Sc2HfPt2 in #127
functional: r2SCAN
real dielectric function ε1(633 nm): -6.5
imaginary dielectric function ε2(633 nm): 18

LaNi5P2 in #71
functional: r2SCAN
real dielectric function ε1(633 nm): -1.5
imaginary dielectric function ε2(633 nm): 15

Cu3SbTe4 in #121
functional: r2SCAN+rVV10
real dielectric function ε1(633 nm): 10
imaginary dielectric function ε2(633 nm): 12

W7Mo5 in #12
functional: r2SCAN
real dielectric function ε1(633 nm): 5.1
imaginary dielectric function ε2(633 nm): 30

YMgAu4Ga2 in #166
functional: r2SCAN
real dielectric function ε1(633 nm): -15
imaginary dielectric function ε2(633 nm): 12

CaHfNi2Al4 in #38
functional: r2SCAN
real dielectric function ε1(633 nm): 2.0
imaginary dielectric function ε2(633 nm): 22

Mg2PdIn5 in #63
functional: r2SCAN
real dielectric function ε1(633 nm): -34
imaginary dielectric function ε2(633 nm): 23

Sr3Pt7Ga2 in #166
functional: r2SCAN
real dielectric function ε1(633 nm): -4.6
imaginary dielectric function ε2(633 nm): 20

RuCuP in Pmn21
functional: r2SCAN
real dielectric function ε1(633 nm): 2.0
imaginary dielectric function ε2(633 nm): 19

MgRhZn2 in #123
functional: r2SCAN
real dielectric function ε1(633 nm): -5.3
imaginary dielectric function ε2(633 nm): 6.9

LaYPd5Si2 in P4/mmm
functional: r2SCAN
real dielectric function ε1(633 nm): -2.0
imaginary dielectric function ε2(633 nm): 29

Sr3Ni2In3 in #12
functional: r2SCAN
real dielectric function ε1(633 nm): -4.5
imaginary dielectric function ε2(633 nm): 12

InHf2Te4 in #10
functional: r2SCAN+rVV10
real dielectric function ε1(633 nm): 4.5
imaginary dielectric function ε2(633 nm): 10

FeRuRhSn in #216
functional: r2SCAN
real dielectric function ε1(633 nm): 8.4
imaginary dielectric function ε2(633 nm): 27

MgNi2Sn in #194
functional: r2SCAN
real dielectric function ε1(633 nm): -3.2
imaginary dielectric function ε2(633 nm): 15

Ca3InAs2N in #71
functional: r2SCAN
real dielectric function ε1(633 nm): 11
imaginary dielectric function ε2(633 nm): 3.6

Zr4Al11Si in #47
functional: r2SCAN
real dielectric function ε1(633 nm): 5.8
imaginary dielectric function ε2(633 nm): 33

Mg2Ni3Sn in #194
functional: r2SCAN
real dielectric function ε1(633 nm): -7.8
imaginary dielectric function ε2(633 nm): 13

ScCo8 in I4/mmm
functional: r2SCAN
real dielectric function ε1(633 nm): -6.1
imaginary dielectric function ε2(633 nm): 23

Ag3Au2Bi2 in #12
functional: r2SCAN
real dielectric function ε1(633 nm): -12
imaginary dielectric function ε2(633 nm): 24

Sc2WRu3 in #164
functional: r2SCAN
real dielectric function ε1(633 nm): 12
imaginary dielectric function ε2(633 nm): 32

Ca2ScPt4Al3 in #115
functional: r2SCAN
real dielectric function ε1(633 nm): -7.8
imaginary dielectric function ε2(633 nm): 12

K2URuO6 in #225
functional: r2SCAN
real dielectric function ε1(633 nm): 3.8
imaginary dielectric function ε2(633 nm): 2.6

Nb5Pt4Cu in #123
functional: r2SCAN
real dielectric function ε1(633 nm): -8.0
imaginary dielectric function ε2(633 nm): 30

Pd2PtCu5 in #139
functional: r2SCAN
real dielectric function ε1(633 nm): -13
imaginary dielectric function ε2(633 nm): 19

Ca2Zn2In3 in #63
functional: r2SCAN
real dielectric function ε1(633 nm): 0.00
imaginary dielectric function ε2(633 nm): 23

La3Pt4Al7 in #12
functional: r2SCAN
real dielectric function ε1(633 nm): -7.5
imaginary dielectric function ε2(633 nm): 19

Pd6ZnBi in #123
functional: r2SCAN
real dielectric function ε1(633 nm): -7.5
imaginary dielectric function ε2(633 nm): 35

ZrRh6Si4 in P-6m2
functional: r2SCAN
real dielectric function ε1(633 nm): 5.6
imaginary dielectric function ε2(633 nm): 21

La2Pt4SnSb3 in P-4m2
functional: r2SCAN
real dielectric function ε1(633 nm): 3.6
imaginary dielectric function ε2(633 nm): 18

BaMgIn2 in #166
functional: r2SCAN
real dielectric function ε1(633 nm): -5.3
imaginary dielectric function ε2(633 nm): 15

Nb2Co2Pt in #127
functional: r2SCAN
real dielectric function ε1(633 nm): 10
imaginary dielectric function ε2(633 nm): 29